First-principles data

At the HSE06 hybrid DFT level, Mg_Ga near the interface of the Si3N4-capped polar faces of GaN (3.2 Å into the GaN from interface 1, the Ga face, (0001), of GaN against Si3N4) (remark: one site in one model; shallow levels aren't counted) shows a stable charge from the valence band maximum to the conduction band minimum of GaN of -1 e.